Relaxed structures from a DFT study of the Ga vacancy at the Ga core of the perfect 60° dislocation in GaAs (F-43m)

They can include metastable forms and reference structures, such as a clean host or a free molecule. Learned potentials proposed many of the starting structures, and made any amorphous part.

The defect in the dipole's cell (As288Ga287, charge -3), relaxed in r2SCAN:
575
Lattice="18.9511 -19.7375 -0.8986 22.6495 19.7375 0.508 0 0 16.0337" pbc="T T T"
As 24.855 -0.423 -0.208
Ga 27.121 0.436 -0.224
As 23.019 -3.706 0.009
Ga 18.339 -2.877 -0.001
Ga 25.329 -2.863 0.015
Ga 23.178 -6.168 0.138
As 16.101 -3.75 0.087
As 20.626 -16.863 0.214
Ga 23.005 -16.03 0.209
As 23.179 -13.562 0.238
As 25.6 -10.277 0.23
Ga 20.919 -9.454 0.223
As 20.871 -6.992 0.163
As 27.948 -6.923 0.201
Ga 16.265 -6.192 0.225
As 30.306 -3.448 0.162
Ga 16.058 -16.048 0.281
As 16.26 -13.586 0.335
Ga 25.544 -12.766 0.252
Ga 18.559 -12.747 0.27
As 18.616 -10.287 0.27
Ga 27.946 -9.433 0.268
Ga 30.286 -5.974 0.262
Ga 14.063 -9.483 0.392
As 14.01 -7.057 0.393
Ga 11.643 -3.015 0.419
As 11.136 -0.639 0.386
As 11.782 -10.291 0.515
Ga 32.805 -2.625 0.454
Ga 9.473 -6.37 0.626
As 7.163 -7.055 0.731
As 9.47 -3.986 0.747
As 40.386 -0.431 0.672
Ga 35.624 0.489 0.74
Ga 30.447 0.754 0.652
As 33.079 -0.192 0.754
Ga 5.164 -2.86 0.879
As 36.395 2.886 0.883
Ga 34.436 7.035 0.972
As 5.702 -0.441 1.075
Ga 8.128 0.332 1.069
Ga 1.16 0.439 1.052
As 8.818 2.745 1.139
Ga 32.227 3.861 1.1
As 32.151 6.285 1.075
As 29.955 3.099 1.245
Ga 29.822 10.27 1.176
Ga 11.357 3.458 1.266
As 11.315 6.008 1.25
Ga 13.654 6.934 1.327
Ga 27.579 7.074 1.286
As 13.656 9.453 1.273
As 27.526 9.497 1.282
Ga 16.002 10.289 1.348
Ga 25.331 13.587 1.347
Ga 25.49 3.72 1.423
As 18.413 6.153 1.413
As 25.329 6.175 1.369
Ga 20.724 6.981 1.412
As 20.674 9.444 1.381
Ga 22.981 10.277 1.359
As 23.027 12.736 1.383
As 16.056 12.774 1.352
Ga 18.416 13.574 1.394
As 25.498 16.041 1.422
As 14.449 -0.539 1.548
As 16.26 2.838 1.467
As 23.237 2.859 1.523
Ga 18.568 3.686 1.5
As 18.598 16.036 1.457
Ga 20.969 16.867 1.465
Ga 16.681 0.389 1.67
As 21.381 -0.436 1.758
As 28.489 -0.29 1.803
Ga 23.649 0.414 1.751
As 19.523 -3.711 2.025
Ga 21.802 -2.878 1.985
As 26.61 -3.642 2.056
Ga 14.932 -2.926 2.074
Ga 28.951 -2.718 2.101
Ga 19.5 -16.032 2.223
Ga 22.024 -12.738 2.242
As 22.086 -10.27 2.229
Ga 24.416 -9.449 2.223
As 17.421 -7.007 2.23
As 24.387 -6.974 2.158
Ga 19.698 -6.166 2.159
Ga 26.714 -6.118 2.18
As 17.165 -16.887 2.261
As 19.696 -13.569 2.265
As 29.118 -10.311 2.291
Ga 17.479 -9.455 2.28
As 31.473 -6.87 2.297
Ga 15.171 -12.724 2.355
As 15.199 -10.287 2.381
Ga 12.867 -6.265 2.416
Ga 33.845 -6.055 2.438
As 12.749 -3.85 2.401
Ga 10.637 -9.529 2.545
As 33.959 -3.576 2.474
Ga 36.388 -2.829 2.55
As 10.612 -7.126 2.602
As 36.843 -0.394 2.672
Ga 39.247 0.421 2.663
Ga 6.076 -6.213 2.76
Ga 8.458 -3.094 2.794
As 6.157 -3.779 2.857
Ga 35.324 3.821 2.897
As 2.254 -0.415 3.043
As 33.181 2.813 3.023
As 35.539 6.236 2.959
As 9.046 -0.726 3.096
Ga 4.633 0.434 3.075
As 5.194 2.863 3.108
Ga 7.644 3.622 3.138
Ga 31.015 7.077 3.095
Ga 28.817 3.847 3.243
As 7.756 6.114 3.162
Ga 10.137 6.9 3.233
As 30.97 9.491 3.152
As 12.67 2.711 3.31
As 28.733 6.276 3.257
Ga 12.488 10.345 3.253
Ga 26.4 10.306 3.297
As 26.425 12.743 3.336
Ga 13.146 0.239 3.429
As 26.622 2.908 3.447
Ga 14.994 3.642 3.426
As 14.882 6.128 3.356
As 21.893 6.157 3.423
Ga 17.213 6.972 3.4
Ga 24.178 6.995 3.373
As 17.181 9.449 3.36
As 24.119 9.449 3.356
Ga 19.512 10.271 3.382
As 19.568 12.735 3.394
Ga 21.898 13.566 3.394
Ga 24.42 16.888 3.44
As 19.78 2.858 3.529
Ga 22.062 3.699 3.505
As 22.087 16.025 3.455
As 17.906 -0.441 3.723
Ga 20.172 0.41 3.719
Ga 27.152 0.497 3.693
As 24.891 -0.415 3.778
As 23.023 -3.7 4.019
Ga 18.339 -2.877 4.007
Ga 25.333 -2.856 4.014
Ga 23.182 -6.164 4.146
As 16.101 -3.749 4.096
As 20.626 -16.862 4.215
Ga 23.006 -16.029 4.214
As 23.181 -13.56 4.244
As 25.603 -10.273 4.237
Ga 20.921 -9.451 4.232
As 20.874 -6.988 4.171
As 27.958 -6.914 4.206
Ga 16.265 -6.191 4.234
As 30.344 -3.42 4.162
Ga 16.074 -16.046 4.278
As 16.267 -13.585 4.341
Ga 25.545 -12.763 4.259
Ga 18.564 -12.745 4.278
As 18.619 -10.285 4.278
Ga 27.95 -9.426 4.274
Ga 30.297 -5.949 4.264
Ga 14.063 -9.478 4.401
As 14.01 -7.053 4.403
Ga 11.642 -3.017 4.427
As 11.136 -0.641 4.393
As 33.25 -0.077 4.429
As 11.782 -10.281 4.532
Ga 32.899 -2.539 4.488
Ga 9.472 -6.372 4.634
As 40.385 -0.428 4.644
As 7.163 -7.059 4.739
Ga 35.693 0.456 4.679
As 9.468 -3.987 4.756
As 36.427 2.869 4.833
Ga 5.165 -2.86 4.886
Ga 32.213 3.928 4.941
Ga 1.16 0.439 5.045
Ga 34.433 7.047 4.98
As 5.704 -0.441 5.079
Ga 8.128 0.332 5.077
As 8.819 2.745 5.147
As 32.136 6.331 5.085
As 29.954 3.11 5.231
Ga 29.822 10.264 5.178
Ga 11.358 3.458 5.275
As 11.316 6.009 5.258
Ga 13.654 6.936 5.334
Ga 27.584 7.063 5.264
As 13.658 9.455 5.278
As 27.527 9.488 5.282
Ga 16.003 10.293 5.349
As 16.058 12.78 5.34
Ga 25.474 3.727 5.439
As 18.413 6.152 5.419
As 25.329 6.179 5.376
Ga 20.722 6.981 5.42
As 20.674 9.443 5.387
Ga 22.981 10.277 5.365
As 23.028 12.735 5.389
Ga 18.417 13.579 5.396
Ga 25.331 13.588 5.355
As 18.599 16.042 5.439
As 25.499 16.041 5.427
As 16.259 2.838 5.475
As 23.228 2.859 5.528
Ga 18.567 3.686 5.506
Ga 20.97 16.869 5.463
As 14.446 -0.538 5.557
Ga 16.678 0.389 5.679
Ga 23.657 0.417 5.732
As 21.387 -0.436 5.759
As 28.316 -0.347 5.784
As 19.523 -3.712 6.033
Ga 21.802 -2.878 5.992
As 26.611 -3.649 6.064
Ga 14.931 -2.926 6.082
Ga 28.966 -2.759 6.093
Ga 19.514 -16.028 6.23
As 22.089 -10.268 6.238
Ga 24.42 -9.448 6.231
As 17.419 -7.011 6.238
As 24.389 -6.973 6.167
Ga 19.698 -6.168 6.167
Ga 26.719 -6.124 6.185
Ga 30.331 0.897 6.161
As 17.183 -16.883 6.262
As 19.702 -13.566 6.273
Ga 22.029 -12.735 6.25
As 29.119 -10.31 6.297
Ga 17.477 -9.46 6.287
As 31.48 -6.872 6.297
Ga 15.169 -12.734 6.358
As 15.196 -10.295 6.389
Ga 12.866 -6.263 6.425
Ga 33.86 -6.09 6.443
As 12.748 -3.848 6.412
As 34.022 -3.615 6.457
Ga 10.635 -9.521 6.558
As 10.61 -7.12 6.614
Ga 36.44 -2.837 6.56
As 36.924 -0.401 6.627
Ga 39.306 0.42 6.658
Ga 32.681 0.683 6.701
Ga 6.074 -6.214 6.767
Ga 8.456 -3.095 6.803
As 6.154 -3.779 6.866
Ga 35.45 3.775 6.866
As 2.262 -0.413 7.037
As 33.166 3.075 6.99
As 35.534 6.207 6.96
As 9.042 -0.726 7.105
Ga 4.638 0.435 7.077
As 5.197 2.864 7.113
Ga 7.645 3.623 7.144
Ga 31.006 7.097 7.106
Ga 28.8 3.898 7.22
As 7.757 6.115 7.169
Ga 10.138 6.901 7.24
As 30.966 9.506 7.166
As 12.67 2.71 7.319
As 28.721 6.31 7.266
Ga 12.49 10.341 7.26
Ga 26.401 10.299 7.301
As 26.424 12.739 7.344
Ga 13.145 0.239 7.44
Ga 14.994 3.641 7.435
As 14.882 6.127 7.363
As 21.893 6.157 7.431
Ga 17.214 6.97 7.406
Ga 24.178 6.998 7.382
As 17.183 9.445 7.361
As 24.118 9.451 7.365
Ga 19.513 10.268 7.388
As 19.571 12.733 7.395
Ga 21.899 13.566 7.4
Ga 24.423 16.89 7.444
As 19.777 2.859 7.537
As 26.623 2.91 7.454
Ga 22.058 3.698 7.516
As 22.09 16.025 7.454
As 17.907 -0.442 7.728
Ga 20.173 0.41 7.721
Ga 27.077 0.486 7.728
As 24.842 -0.429 7.793
As 23.021 -3.704 8.027
Ga 18.337 -2.878 8.015
Ga 25.334 -2.866 8.026
As 16.1 -3.751 8.104
As 20.64 -16.859 8.223
Ga 23.015 -16.026 8.222
As 25.607 -10.271 8.245
Ga 20.923 -9.451 8.24
As 20.873 -6.99 8.18
As 27.963 -6.912 8.215
Ga 16.264 -6.194 8.242
Ga 23.182 -6.167 8.155
As 30.355 -3.427 8.181
Ga 16.109 -16.043 8.286
As 16.27 -13.583 8.348
As 23.186 -13.558 8.253
Ga 25.55 -12.761 8.267
Ga 18.57 -12.744 8.285
As 18.62 -10.285 8.286
Ga 27.955 -9.427 8.282
Ga 30.311 -5.972 8.273
Ga 14.062 -9.484 8.408
As 14.008 -7.058 8.411
Ga 11.64 -3.015 8.437
As 11.134 -0.639 8.405
As 11.781 -10.294 8.537
Ga 32.924 -2.735 8.471
Ga 9.47 -6.369 8.645
As 40.435 -0.434 8.641
As 7.16 -7.055 8.75
As 33.56 -0.325 8.699
Ga 35.947 0.432 8.69
As 9.467 -3.985 8.766
Ga 5.161 -2.859 8.895
As 36.456 2.868 8.859
Ga 1.193 0.441 9.048
Ga 32.146 3.943 9.031
Ga 34.438 7.031 8.985
As 5.694 -0.439 9.091
Ga 8.122 0.332 9.086
As 32.129 6.341 9.094
As 8.815 2.745 9.156
As 29.899 3.118 9.238
Ga 29.817 10.271 9.192
Ga 11.355 3.457 9.283
As 11.314 6.007 9.266
Ga 13.654 6.931 9.342
Ga 27.575 7.064 9.288
As 13.659 9.449 9.285
As 27.524 9.49 9.293
As 16.07 12.751 9.346
As 18.413 6.153 9.428
As 25.323 6.177 9.386
Ga 20.724 6.982 9.43
As 20.672 9.446 9.397
Ga 16.009 10.272 9.358
Ga 22.98 10.279 9.377
As 23.025 12.739 9.399
Ga 18.426 13.563 9.403
Ga 25.328 13.591 9.362
As 18.628 16.025 9.448
As 25.493 16.045 9.438
As 16.261 2.838 9.484
As 23.229 2.858 9.537
Ga 18.569 3.687 9.517
Ga 25.477 3.725 9.457
Ga 20.996 16.866 9.473
As 14.449 -0.539 9.565
Ga 16.682 0.389 9.687
As 21.371 -0.439 9.769
As 28.294 -0.36 9.795
Ga 23.635 0.415 9.756
As 19.52 -3.715 10.041
Ga 21.799 -2.881 10.001
As 26.614 -3.652 10.075
Ga 14.931 -2.927 10.091
Ga 28.972 -2.765 10.12
Ga 30.312 0.877 10.063
Ga 19.531 -16.024 10.238
As 22.091 -10.267 10.246
Ga 24.421 -9.448 10.24
As 17.417 -7.014 10.246
As 24.39 -6.974 10.175
Ga 19.695 -6.17 10.175
Ga 26.721 -6.128 10.197
As 17.206 -16.88 10.274
As 19.707 -13.563 10.281
Ga 22.034 -12.733 10.258
As 29.117 -10.315 10.307
Ga 17.476 -9.463 10.296
As 31.478 -6.887 10.313
Ga 15.17 -12.738 10.368
As 15.194 -10.298 10.397
Ga 12.866 -6.265 10.433
Ga 33.866 -6.139 10.445
As 12.748 -3.85 10.419
As 34.041 -3.673 10.476
Ga 10.635 -9.527 10.564
As 10.61 -7.125 10.62
Ga 36.471 -2.872 10.568
As 37.056 -0.449 10.656
Ga 39.396 0.417 10.667
Ga 32.625 0.701 10.731
Ga 6.073 -6.212 10.779
Ga 8.454 -3.093 10.812
As 6.153 -3.777 10.875
Ga 35.449 3.772 10.888
As 33.162 3.07 11.019
As 35.533 6.202 10.97
As 9.04 -0.724 11.114
As 2.245 -0.408 11.066
Ga 4.627 0.436 11.095
As 5.193 2.864 11.126
Ga 30.999 7.096 11.127
Ga 7.643 3.621 11.155
As 7.756 6.113 11.178
Ga 10.136 6.896 11.249
As 30.964 9.504 11.175
As 12.669 2.71 11.326
Ga 28.798 3.88 11.295
As 28.719 6.297 11.279
Ga 12.489 10.328 11.269
Ga 26.398 10.306 11.31
Ga 13.144 0.239 11.445
Ga 14.994 3.64 11.443
As 14.883 6.126 11.372
As 21.894 6.156 11.441
Ga 17.215 6.969 11.419
Ga 24.18 6.994 11.398
As 17.183 9.444 11.377
As 24.118 9.449 11.375
Ga 19.513 10.27 11.401
As 19.568 12.737 11.414
As 26.422 12.744 11.351
Ga 21.897 13.57 11.414
As 19.783 2.859 11.549
As 26.617 2.896 11.469
Ga 22.068 3.697 11.532
As 22.087 16.031 11.478
Ga 24.42 16.893 11.46
As 17.907 -0.442 11.74
Ga 20.174 0.41 11.738
As 24.833 -0.433 11.799
Ga 27.073 0.47 11.767
As 23.017 -3.708 12.034
Ga 18.338 -2.878 12.024
Ga 25.328 -2.869 12.038
As 16.1 -3.752 12.112
As 20.63 -16.86 12.243
Ga 23.009 -16.028 12.236
Ga 20.921 -9.453 12.248
As 20.871 -6.992 12.187
As 27.959 -6.917 12.227
Ga 23.178 -6.17 12.163
As 30.352 -3.432 12.197
Ga 16.115 -16.041 12.293
As 23.183 -13.56 12.264
Ga 25.547 -12.764 12.277
Ga 18.57 -12.744 12.294
As 18.619 -10.286 12.295
As 25.604 -10.274 12.255
Ga 27.952 -9.431 12.292
Ga 16.263 -6.195 12.251
Ga 30.307 -5.976 12.287
As 16.272 -13.583 12.356
Ga 14.06 -9.486 12.417
As 14.008 -7.06 12.419
Ga 11.641 -3.015 12.443
As 11.134 -0.64 12.409
As 11.779 -10.297 12.544
Ga 32.927 -2.783 12.474
As 33.692 -0.413 12.562
Ga 9.471 -6.37 12.651
As 40.393 -0.425 12.711
Ga 36.028 0.419 12.669
As 7.161 -7.058 12.758
As 9.467 -3.985 12.772
Ga 5.162 -2.858 12.905
As 36.47 2.863 12.864
Ga 34.433 7.027 12.999
As 5.695 -0.439 13.101
Ga 8.122 0.332 13.096
Ga 1.166 0.441 13.086
Ga 32.109 3.928 13.072
As 32.126 6.33 13.107
As 8.816 2.745 13.165
Ga 29.82 10.266 13.206
As 29.879 3.087 13.297
Ga 11.356 3.456 13.292
As 11.314 6.006 13.275
Ga 27.575 7.073 13.298
As 13.658 9.448 13.297
As 27.523 9.496 13.299
As 18.413 6.152 13.439
As 25.33 6.169 13.398
Ga 13.654 6.93 13.352
Ga 20.724 6.98 13.44
As 20.673 9.444 13.406
Ga 16.006 10.278 13.373
Ga 22.98 10.279 13.385
As 23.026 12.738 13.409
As 16.06 12.761 13.375
Ga 18.418 13.569 13.424
Ga 25.329 13.589 13.373
As 25.495 16.043 13.449
As 16.261 2.839 13.492
Ga 18.569 3.686 13.526
Ga 25.501 3.714 13.489
As 18.607 16.035 13.494
Ga 20.979 16.872 13.495
As 14.447 -0.538 13.573
As 23.243 2.859 13.554
Ga 16.68 0.389 13.696
As 21.383 -0.436 13.783
As 28.284 -0.363 13.799
Ga 23.652 0.416 13.778
As 19.522 -3.713 14.049
Ga 21.801 -2.88 14.011
As 26.599 -3.662 14.082
Ga 14.932 -2.926 14.098
Ga 28.945 -2.756 14.125
Ga 30.363 0.798 14.076
Ga 24.415 -9.454 14.249
As 24.382 -6.981 14.183
Ga 19.696 -6.169 14.184
Ga 26.709 -6.133 14.206
As 17.169 -16.883 14.3
Ga 19.506 -16.03 14.255
As 19.697 -13.568 14.293
Ga 22.025 -12.739 14.268
As 22.085 -10.272 14.255
As 29.116 -10.315 14.317
Ga 17.475 -9.462 14.305
As 17.418 -7.013 14.255
As 31.471 -6.884 14.327
Ga 15.166 -12.74 14.377
As 15.193 -10.299 14.405
Ga 12.868 -6.263 14.441
As 12.749 -3.848 14.426
Ga 33.849 -6.104 14.474
As 33.989 -3.629 14.538
Ga 32.716 0.589 14.522
Ga 10.638 -9.522 14.571
As 10.612 -7.121 14.627
Ga 36.413 -2.834 14.599
Ga 39.273 0.423 14.729
Ga 6.074 -6.213 14.786
Ga 8.457 -3.094 14.819
As 36.87 -0.396 14.782
As 6.155 -3.778 14.883
Ga 35.435 3.762 14.898
As 33.171 2.996 14.999
As 35.532 6.196 14.975
As 9.044 -0.726 15.121
As 2.253 -0.413 15.079
Ga 4.632 0.435 15.106
As 5.194 2.863 15.136
Ga 31.011 7.087 15.15
Ga 7.643 3.621 15.164
As 7.755 6.113 15.188
As 30.973 9.5 15.187
As 12.67 2.71 15.335
Ga 28.833 3.934 15.318
As 28.716 6.336 15.294
Ga 10.136 6.897 15.258
Ga 12.487 10.332 15.278
Ga 26.401 10.3 15.322
As 14.882 6.127 15.382
As 21.896 6.156 15.449
Ga 17.213 6.971 15.428
Ga 24.182 6.996 15.402
As 17.181 9.447 15.389
As 24.119 9.45 15.382
Ga 19.512 10.269 15.41
As 19.568 12.734 15.424
As 26.425 12.74 15.361
Ga 21.898 13.567 15.422
Ga 13.147 0.239 15.456
As 26.666 2.886 15.489
Ga 14.994 3.641 15.452
Ga 22.064 3.696 15.538
As 22.086 16.026 15.487
Ga 24.419 16.889 15.469
As 19.781 2.859 15.556
As 17.908 -0.441 15.748
Ga 20.175 0.41 15.746
